Simulation summary

anticotunnite dicesium sulfide | DFT (r2SCAN) | net magnetization 0.00 μ_B/atom
gallium chromium tungsten oxide (GaCrWO$_{6}$) in No. 65 | r2SCAN+U | net magnetization 0.00 μ_B/atom
nickel manganese selenide (Ni$_{2}$MnSe$_{2}$) in No. 71 | DFT (r2SCAN) | net magnetization 0.62 μ_B/atom
rubidium zinc gold selenide (RbZnAuSe$_{2}$) in No. 67 | HSEsol | net magnetization 0.00 μ_B/atom
AgF$_{10}$LiTe$_{2}$ in No. 15 | r2SCAN+D4 | net magnetization 0.00 μ_B/atom
HgAuSCl in P21/m | DFT (r2SCAN) | net magnetization 0.00 μ_B/atom
B$_{6}$CuSi in No. 12 | r2SCAN+rVV10 | net magnetization 0.00 μ_B/atom
F$_{16}$GeSiTh$_{2}$ in No. 6 | r2SCAN+rVV10 | net magnetization 0.00 μ_B/atom
thallium aluminum telluride (TlAlTe$_{2}$) in No. 140 | HSEsol | net magnetization 0.00 μ_B/atom
lithium nickel arsenide (LiNi$_{2}$As$_{2}$) in No. 139 | DFT (r2SCAN) | net magnetization 0.00 μ_B/atom
Li4CrF7 in F-43m | r2SCAN+U (remark: the magnetic order is undecided) | net magnetization 0.25 μ_B/atom
silver zinc zirconium fluoride (Ag$_{2}$Zn$_{3}$ZrF$_{12}$) in No. 123 | DFT (r2SCAN) | net magnetization 0.00 μ_B/atom